When the band of the O-H stretch of weakly hydrogen-bonded OH bonded to Si (2 modes per cell) at the reacting site after the step O-H* + HfCl4 → O-HfCl3* + HCl on hydroxylated α-cristobalite SiO2(101) (single silanols, 4.9 OH/nm²) (1.6 nm² per periodic cell) is calculated with GGA-PBEsol (remark: such values missed their lab check in r2SCAN+rVV10; the product may have lower forms), the harmonic wavenumber (intensity-weighted mean) is 3598 cm-1.